First-principles data

| Crystal | System | Method | Remark | Result |
|---|---|---|---|---|
| process e⁻ + Se(SH)₂ → Se(SH) + SH⁻ (dissociative attachment, gas phase) | - | r2SCAN-D4//ωB97X-D3(BJ) | not checked against measurements | thermochemical threshold energy at 0 K -0.10 eV |
| Si substituting for one Co atom at a depth of 0.1 Å in Co/Si-terminated CoSi(100) | - | r2SCAN+rVV10 on rescaled rev-vdW-DF2 geometries | the same calculation in rev-vdW-DF2 missed its lab check on pure metals; the slab may have a lower magnetic state; the clean slab may be magnetic; run without spin, though it may be magnetic | substitution energy (Si taken from solid Si, Co returned to ferromagnetic solid Co) 0.39 eV |
| Tl-doped SiGe (F-43m, 6.25% of Si sites substituted, 1.5×10²¹ cm⁻³) | ordered alloy, periodic array of neutral dopants, at the undoped r2SCAN lattice, no spin-orbit coupling | HSE06 on r2SCAN geometries | not checked against measurements | energy of the conduction valley at L relative to the band edge (undoped host) 0.426 eV; change on doping in the energy of the conduction valley at L relative to the band edge 0.033 eV |
| amorphous In-Ga-Zn oxide (In:Ga:Zn = 10:1:1) | O atom (bonded to 4 In; 3.27 Å from the defect) at interstitial H (charge -1; as a hydroxyl; nearest metals In at 2.6 Å, In at 2.6 Å, In at 2.6 Å, In at 2.7 Å and In at 3.4 Å) | LAK on r2SCAN geometries | such values missed their lab check; a learned potential made the glass; it may ionize in a larger cell; metals trap two of the electrons, and in HSE06 such forms are almost never as stable as charge +1; the sign means little, as η is near 1 | quadrupole coupling C_Q of ¹⁷O 2.28 MHz |
| an isolated pair of neutral Cu and Bi atoms | lowest electronic state found, positive if the Bi end is positive | scalar-relativistic r2SCAN | - | dipole moment (1.4 Å apart) 0.18 D; dipole moment (1.5 Å apart) -0.24 D; dipole moment (1.6 Å apart) -0.58 D; dipole moment (1.8 Å apart) -1.03 D; dipole moment (2 Å apart) -1.25 D; dipole moment (2.2 Å apart) -1.33 D |
| extrinsic stacking fault on (1 1 1) with displacement vector 1/6[1 1 -2] on each of two planes in fcc Cu | - | LAK + Landauer transport | the same calculation in r2SCAN missed its lab check | specific resistance 0.0344 fΩ m²; mean electron reflection probability 3.70 %; Landauer conductance per area 1.076 ×10¹⁵ S/m² |
| freestanding (011)-oriented Hf₀.₅Zr₀.₅O₂ thin film 12 cation layers thick, cut from the ferroelectric orthorhombic Pca2_1 phase | polar axis c, Hf and Zr in alternate planes, with 1 × (F⁻ added on the positive face and O replaced by F on the negative face) per 37 Å² cell | r2SCAN+rVV10 | not checked against measurements | surface stress along the cell's 5.25 Å edge (positive if tensile) -0.04 N/m; surface stress perpendicular to the cell's 5.25 Å edge (positive if tensile) 3.74 N/m; magnitude of the shear surface stress along the cell's 5.25 Å edge 0.02 N/m |
| amorphous InGaO_x (In/Ga = 1/1) | O atom (bonded to 2 In and 1 Ga; 3.34 Å from the defect) at an O vacancy holding one H (charge +1; as H on metal; the missing O was bonded to 3 In; nearest metals In at 2.0 Å, In at 2.1 Å, In at 2.5 Å, Ga at 3.2 Å and In at 3.5 Å) | LAK on r2SCAN geometries | such values missed their lab check; a learned potential made the glass | quadrupole coupling C_Q of ¹⁷O 3.28 MHz |
| cleavage of the Fe(OH)₂–O bond in gas-phase FeO(OH)₂ | - | PBE0-D3(BJ)//ωB97X-D3(BJ) | not checked against measurements; the double hybrid and the other functionals disagree | bond dissociation energy at 0 K 2.76 eV |
| clean (111) surface of platinum | full inhibitor layer of pyridine (bound by pyridine → C5H4N* + ½ H2), 1.67 nm² cell, 4.2 molecules per nm² | RPBE//r2SCAN+rVV10 | r2SCAN+rVV10 missed its lab check on layers' densities and losses | mean reaction energy per molecule 0.28 eV; reaction energy of putting back the most weakly held molecule 1.27 eV |
| HfF4(100) | reaction Hf* + 4 F* + SiH4(g) → Hf vacancy + HfHF3(g) + SiH3F(g) at a top Hf atom (originally bonded to 6 F), 1.52 nm² cell | r2SCAN+rVV10 | this method missed its lab check on which materials etch | overall reaction energy per atom removed 4.65 eV |
| Cl-terminated Si(100)-(2×1), one Cl per surface dimer atom | Ge2H6 adsorbed, 1.18 nm² cell, gas at 10 Pa | transition-state theory on ωB97M-V//r2SCAN+rVV10 | not checked against measurements | log10 of the equilibrium fractional coverage by the intact molecule, ignoring reactions (250 °C) -9.3 |
| clean monoclinic HfO₂(-111) surface | Cl atom (bonded to Hf, and to 2 Hf of the surface) of intact adsorbed HfCl4, coverage 0.76 per nm² | HSE06 ΔSCF on r2SCAN+rVV10 geometries | its lab check passed, but had no case like this; partly dissociated, with a bond stretched by over 18% | core-level Cl 2p3/2 binding energy (from the vacuum level of the adsorbate-free surface, calibrated to one measured line) 203.83 eV |
| amorphous In-Ga-Zn oxide (In:Ga:Zn = 4:2:3) | O atom (bonded to 2 In and 1 Ga at 1.90 to 2.11 Å), defect-free, quenched sample 2 | HSE06 on r2SCAN geometries | such values missed their lab check; a learned potential made the glass | quadrupole coupling C_Q of ¹⁷O 6.29 MHz |
| amorphous Al₂O₃ surface with an OH density of 7.2 nm⁻² | WF6 adsorbed on a full inhibitor layer of acetic acid (bound by AcOH + OH* → C2H3O2* + H2O; 5.4 per nm²), less one molecule per cell,, 1.11 nm² cell, gas at 10 Pa | transition-state theory on r2SCAN+rVV10 | not checked against measurements; one patch of a glass that a learned potential made; the reference layer relaxed to a lower form; the slab has a lower form; with estimated vibrations | log10 of the equilibrium fractional coverage by the intact molecule, ignoring reactions (400 °C) -8.4 |
| wz-AlN with a cation-site Lu concentration of 16.7% | (0001) film at -3% biaxial strain, one quasi-random Al40Lu8N48 cell | r2SCAN+rVV10 | the same calculation in HSE06 missed its lab check | theoretical band gap (counting any defect levels) 4.30 eV |